Computed values

RPBE//rev-vdW-DF2 predicts that the reaction Co(iPr-amd)2* → Co(iPr-amd)* + iPr-amd* on Co/Si-terminated CoSi(100) (iPr-amd: N,N'-diisopropylacetamidinate) (remark: close to its periodic image, so may depend on the cell's size; may be bound too weakly, as this method favours another spin; no saddle was found on the path) has an energy barrier of the proposed pathway from the adsorbed reactant of 0.00 eV and a maximum energy along the proposed reaction path, relative to the gas-phase reactant of -0.25 eV.

rev-vdW-DF2 gives the reaction Rh(MeCp)(chd)* → Rh(chd)* + (MeCp)* on Rh(211) (chd: 1,3-cyclohexadiene) (remark: this method missed its lab check; an adsorbate's ring lies on the surface, and has nearly left its metal; no saddle, as the path falls straight to the products) an energy barrier of the proposed pathway from the adsorbed reactant of 0.12 eV.

RPBE//rev-vdW-DF2 gives the reaction MoBr4* → MoBr3* + Br* on Mo(110) precovered with 10.7 Si per nm² (1.12 nm² cell) (remark: no saddle was found on the path) an energy barrier of the proposed pathway from the adsorbed reactant of 0.12 eV and a maximum energy along the proposed reaction path, relative to the gas-phase reactant of -0.79 eV.

rev-vdW-DF2 predicts that the reaction CH2CH* → C2H2* + H* on Si/Ti-terminated Ti5Si3(0001) (remark: this method missed its lab check; the program warned about an electronic state; no saddle, as the path falls straight to the products; the top lies below the separated reactants or products) has an energy barrier of the proposed pathway from the adsorbed reactant of -0.01 eV.

r²SCAN+rVV10//rev-vdW-DF2 predicts that breakdown of Zn(C$_{2}$H$_{5}$)$_{2}$ already adsorbed on nickel (111) into Zn(C$_{2}$H$_{5}$)* and C$_{2}$H$_{5}$* (remark: the same calculation in rev-vdW-DF2 missed its lab check; it probably has a faster way to split; no saddle, as the path falls straight to the products) has an energy barrier of the proposed pathway from the adsorbed reactant of 0.06 eV and a maximum energy along the proposed reaction path, relative to the gas-phase reactant of -1.42 eV.

RPBE//rev-vdW-DF2 gives the reaction Si3H8* → SiH3SiH2* + SiH3* on Si-terminated CoSi2(111) precovered with 6.3 CH2CHCH2 per nm² (1.12 nm² cell) (remark: the surface itself rearranges; the search may have missed a lower arrangement of the layer; no saddle, and the path may rise further; the reactant is unbound in this method, so this means little) an energy barrier of the proposed pathway from the adsorbed reactant of 2.85 eV.

r²SCAN+rVV10//rev-vdW-DF2 predicts that the reaction Ti(N(CH3)2)2Cl2* → Ti(N(CH3)2)2Cl* + Cl* on Si-terminated C49-TiSi2(021) (axes a < c < b) (remark: the same calculation in rev-vdW-DF2 missed its lab check; no saddle, as the path falls straight to the products) has an energy barrier of the proposed pathway from the adsorbed reactant of 0.03 eV and a maximum energy along the proposed reaction path, relative to the gas-phase reactant of -1.86 eV.

optB88-vdW//rev-vdW-DF2 predicts that the reaction Co(CO)2* → Co(CO)* + CO* on Al/Co-terminated CoAl(110) precovered with 5.5 AlCl per nm² (0.91 nm² cell) (remark: the same calculation in rev-vdW-DF2 missed its lab check on clean surfaces' barriers; the layer rearranges into a higher form than its reference, and a lower one may exist; no saddle, as the path falls straight to the products) has an energy barrier of the proposed pathway from the adsorbed reactant of 0.02 eV.

optB88-vdW//rev-vdW-DF2 predicts that the reaction RhCl* → Rh* + Cl* on Si-terminated MnP-type RhSi(011) (axes b < a < c) precovered with 7.6 Cl per nm² (slab area 1.58 × 10⁻¹⁴ cm² per cell) (remark: the same calculation in rev-vdW-DF2 missed its lab check on clean surfaces' barriers; the surface itself rearranges; the layer rearranges into a higher form than its reference, and a lower one may exist; the barrier may be too high, as the path starts above the reactants' lowest state; no saddle, and the path may rise further) has an energy barrier of the proposed pathway from the adsorbed reactant of 2.55 eV.

optB88-vdW//rev-vdW-DF2 gives dissociation of adsorbed W(CH$_{3}$)$_{6}$ into adsorbed W(CH$_{3}$)$_{5}$ and CH$_{3}$ on the Si-terminated (112) surface of tetragonal WSi$_{2}$ carrying 6.4 Cl atoms per nm² (slab area 1.24 × 10⁻¹⁴ cm² per cell) (remark: the same calculation in rev-vdW-DF2 missed its lab check on clean surfaces' barriers; the surface itself rearranges; an adsorbed state may be short-lived; only a state on top of the layer, and a chemisorbed one may have been missed; the layer has a lower arrangement that the search missed; the layer rearranges into a higher form than its reference, and a lower one may exist; may include a further rebuilding of the surface; no saddle, as the path falls straight to the products; further bonds break past the saddle) an energy barrier of the proposed pathway from the adsorbed reactant of 0.02 eV.

rev-vdW-DF2 gives the reaction Co(tmeda)Cl* → CoCl* + tmeda* on Co(0001) (tmeda: tetramethylethylenediamine) (remark: this method missed its lab check; a pose with a barely broken bond is lower; no saddle, and the path may rise further) an energy barrier of the proposed pathway from the adsorbed reactant of 1.01 eV.

RPBE//rev-vdW-DF2 predicts that the surface reaction SiH$_{2}$Cl$_{2}$* → SiHCl$_{2}$* + H* on NiSi (111), Ni/Si-terminated, carrying 1.9 Cp per nm² beforehand (slab area 1.54 × 10⁻¹⁴ cm² per cell) (remark: an adsorbed state may be short-lived; getting through the layer probably has a higher barrier; no saddle, as the path falls straight to the products; the reactant is unbound in this method, so this means little) has an energy barrier of the proposed pathway from the adsorbed reactant of 0.07 eV.

r²SCAN+rVV10//rev-vdW-DF2 predicts that SiHOC(CH$_{3}$)(CHC(CH$_{3}$)(O))* → SiOC(CH$_{3}$)(CHC(CH$_{3}$)(O))* + H* on Ir(100) (remark: the same calculation in rev-vdW-DF2 missed its lab check; the barrier may be far too high, as the top wasn't joined to the reactant; no saddle, as the path falls straight to the products) has an energy barrier of the proposed pathway from the adsorbed reactant of 0.39 eV.

optB88-vdW//rev-vdW-DF2 predicts that the dissociation RuO$_{4}$* → RuO$_{3}$* + O* on the mixed Ru/Si-terminated RuSi(110) surface (CsCl structure) precovered with 7.2 CH$_{3}$ per nm² (slab area 0.97 × 10⁻¹⁴ cm² per cell) (remark: the same calculation in rev-vdW-DF2 missed its lab check on clean surfaces' barriers; the surface itself rearranges; an adsorbed state may be short-lived; no saddle, and the path may rise further) has an energy barrier of the proposed pathway from the adsorbed reactant of 0.32 eV.

optB88-vdW//rev-vdW-DF2 predicts that the reaction Al(MeCp)(CH3)2* → Al(CH3)2* + (MeCp)* on Al-terminated D023-ZrAl3(110) (remark: the same calculation in rev-vdW-DF2 missed its lab check; no saddle, as the path falls straight to the products) has an energy barrier of the proposed pathway from the adsorbed reactant of 0.08 eV and a maximum energy along the proposed reaction path, relative to the gas-phase reactant of -1.47 eV.

RPBE//rev-vdW-DF2 gives the reaction Al(C2H5)2(acac)* → Al(C2H5)2* + acac* on Al/Cu-terminated η2-CuAl(001) (axes b < c < a) (acac: acetylacetonate) (remark: no saddle, and the path may rise further) an energy barrier of the proposed pathway from the adsorbed reactant of 1.16 eV and a maximum energy along the proposed reaction path, relative to the gas-phase reactant of 0.87 eV.

r²SCAN+rVV10//rev-vdW-DF2 predicts that the reaction Ru(cymene)(chd)* → Ru(chd)* + cymene* on Ru(10-15) precovered with 11.8 H per nm² (1.69 nm² cell, chd: 1,3-cyclohexadiene, cymene: p-cymene) (remark: the same calculation in rev-vdW-DF2 missed its lab check on clean surfaces' barriers; an adsorbate's ring lies on the surface, and has nearly left its metal; an adsorbed state may be short-lived; it may split as it lands; the barrier may be far too high, as the path may not begin at the reactant's lowest pose; the barrier may be far too high, as the top wasn't joined to the reactant; no saddle, as the path falls straight to the products) has an energy barrier of the proposed pathway from the adsorbed reactant of 0.58 eV.

RPBE//rev-vdW-DF2 predicts that the reaction Si2Cl6* → SiCl2SiCl3* + Cl* on Si-terminated TaSi2(10-12) precovered with 15.7 F per nm² (1.53 nm² cell) (remark: the surface itself rearranges; the layer rearranges into a lower form than its reference; the layer has a lower arrangement that the search missed; the barrier may be far too high, as the path may not begin at the reactant's lowest pose; counts from the reactant's rearranged layer; the top may be too high, as its layer is in a higher form than the reactant's; the search may have missed a lower arrangement of the layer; may include a further rebuilding of the surface; no saddle was found on the path; the reactant is unbound in this method, so this means little) has an energy barrier of the proposed pathway from the adsorbed reactant of 2.69 eV.

rev-vdW-DF2 predicts that the reaction SiFI3* → SiFI2* + I* on Si-terminated HfSi(210) (axes b < c < a) (remark: this method missed its lab check; an adsorbate has partly split; it probably has a faster way to split; no saddle, as the path falls straight to the products) has an energy barrier of the proposed pathway from the adsorbed reactant of 0.04 eV.

optB88-vdW//rev-vdW-DF2 gives scission of surface-bound Ti(NH$_{2}$)(HI)I$_{2}$ into surface-bound Ti(NH$_{2}$)I$_{2}$ and HI on the N/Ti termination of TiN(100) (remark: the same calculation in rev-vdW-DF2 missed its lab check; a bond is so stretched that an adsorbate may be little more than its pieces; no saddle was found on the path; the top lies below the separated reactants or products) an energy barrier of the proposed pathway from the adsorbed reactant of 0.03 eV.

optB88-vdW//rev-vdW-DF2 gives adsorbed cyclo[CH(SiCl$_{3}$)CHCHCHCH] → adsorbed cyclopentadienyl + adsorbed SiCl$_{3}$ on ScSi(010), Sc/Si-terminated, axes c < a < b (remark: the same calculation in rev-vdW-DF2 missed its lab check; no saddle was found on the path) an energy barrier of the proposed pathway from the adsorbed reactant of 0.00 eV and a maximum energy along the proposed reaction path, relative to the gas-phase reactant of -2.00 eV.

rev-vdW-DF2 predicts that the reaction Ni(CH3CH(CH2)CH3)(tmeda)Cl* → Ni(tmeda)Cl* + CH3CH(CH2)CH3* on Al-terminated NiAl(100) (tmeda: tetramethylethylenediamine) (remark: this method missed its lab check; no saddle, as the path falls straight to the products; further bonds break past the saddle) has an energy barrier of the proposed pathway from the adsorbed reactant of 0.25 eV.

rev-vdW-DF2 gives the dissociation of adsorbed Al(CH3)2Cp into adsorbed Al(CH3)Cp and adsorbed CH$_{3}$ on Al/Ru-terminated RuAl(110) (remark: this method missed its lab check; an adsorbate's ring lies on the surface, and has nearly left its metal; no saddle was found on the path) an energy barrier of the proposed pathway from the adsorbed reactant of 0.01 eV.

r²SCAN+rVV10//rev-vdW-DF2 gives the splitting of Al(CH$_{3}$)$_{3}$* into Al(CH$_{3}$)$_{2}$* and CH$_{3}$* on the aluminum-terminated (110) face of Al$_{3}$Ta already carrying 17.9 adsorbed tantalum atoms per square nanometer (slab area 1.4 × 10⁻¹⁴ cm² per cell) (remark: the same calculation in rev-vdW-DF2 missed its lab check on clean surfaces' barriers; an adsorbed state may be short-lived; it may split as it lands; no saddle, as the path falls straight to the products) an energy barrier of the proposed pathway from the adsorbed reactant of 0.24 eV.

RPBE//rev-vdW-DF2 gives the surface reaction AlI$_{3}$_ads → AlI$_{2}$_ads + I_ads on RhAl(110), Al/Rh termination (remark: it probably has a faster way to split; no saddle, as the path falls straight to the products; the top lies below the separated reactants or products) an energy barrier of the proposed pathway from the adsorbed reactant of -0.20 eV.

RPBE//rev-vdW-DF2 predicts that the reaction AlH3(N(CH3)3)* → AlH3* + N(CH3)3* on Al-terminated θ-CuAl2(001) precovered with 2.2 Me-amd per nm² (1.83 nm² cell, Me-amd: N,N'-dimethylacetamidinate) (remark: the layer has a lower arrangement that the search missed; the layer rearranges into a higher form than its reference, and a lower one may exist; no saddle, and the path may rise further; the reactant is unbound in this method, so this means little) has an energy barrier of the proposed pathway from the adsorbed reactant of 0.92 eV.